Calculated properties

We ran HISS on Ag2MnZrSe4 [Fmm2] and found that its theoretical VBM–CBM gap is 2.8 eV.
When A15 Nb3Te is calculated with PBEsol+DMFT, the largest paramagnetic-state d-shell local moment at long times is 0.041 μB, the maximum instantaneous local moment of a d shell is 1.736 μB and the quasiparticle mass enhancement factor m*/m_b is 1.099.
When Ti4IrAg [P4/mmm] is calculated with r2SCAN+D3(BJ)-ATM+SOC, the average volume per atom is 16 Å^3/atom.
We ran MACE-MPA-0+D3(BJ) (machine-learned potential) on Cd2Mg5O7 [R3m] and found that its C44 is 26.10 GPa, its polycrystalline Poisson's ratio ν (Hill average) is 0.353, its isotropic aggregate V_P is 6.047 km/s, its transverse sound velocity v_t of the polycrystalline aggregate is 2.882 km/s and its Debye characteristic temperature from elastic data is 409.3 K.